crystal, space group, theory, remark, formation energy per atom [eV atom⁻¹]
SbNbAs2Cl2, No. 156, DFT (LDA), doubtful: it includes the strain energy of another functional's geometry, -0.49
Sc4Fe7Ge6, No. 229, DFT (PBE), -, -0.45
Ti2ReMoS8, P3m1, PBE+D3(BJ), -, -0.98
Sn2Si3Ge5, No. 119, DFT (LDA), doubtful: it includes the strain energy of another functional's geometry, 0.07
chromium orthoniobate, No. 65, LAK, doubtful: it includes the strain energy of another functional's geometry, -2.69
W2GeSi3, Cm, WC, doubtful: it includes the strain energy of another functional's geometry, -0.29
Mn2Ni5P7, Cmc21, DFT (PBE), -, -0.47
Mn3Fe3Zr2N2, No. 115, DFT (r2SCAN), doubtful: it includes the strain energy of another functional's geometry, -0.04
Sc2TaNbO8, P2, TPSS, doubtful: it includes the strain energy of another functional's geometry, -3.11
ZnSnS2, No. 99, DFT (LDA), doubtful: it includes the strain energy of another functional's geometry, -0.36
Hf2SnO6, No. 164, MACE-MPA-0 (machine-learned potential), -, -2.97
TiTaMo6, P4/mmm, DFT (PBE), -, -0.12
InGaNSb, No. 156, WC, doubtful: it includes the strain energy of another functional's geometry, 0.03
Bi4NI, No. 156, rev-vdW-DF2, -, 0.18
Li2ScTa, No. 25, SevenNet-l3i5 (machine-learned potential), -, 0.36
ZrMoN2, No. 164, LAK, doubtful: it includes the strain energy of another functional's geometry, -0.82
ScGa2AlO6, Cm, MACE-MPA-0 (machine-learned potential), -, -2.71
Y2ScInN4, Pmmm, DFT (LDA), -, -1.63
Mo3GeSi5, No. 8, DFT (PBE), -, -0.42
KFeSSe, Cc, WC, not the ground state; doubtful: it includes the strain energy of another functional's geometry, -0.69
RuCo2Ni3Si3, No. 38, DFT (PBE), doubtful: it includes the strain energy of another functional's geometry, -0.42
SnGe2Si3N8, No. 6, DFT (PBEsol), doubtful: two programs disagree under PBEsol, -0.54
Ni2InSn, No. 225, rSCAN, -, -0.05
LaYTa2O8, No. 5, DFT (r2SCAN), doubtful: it includes the strain energy of another functional's geometry, -3.56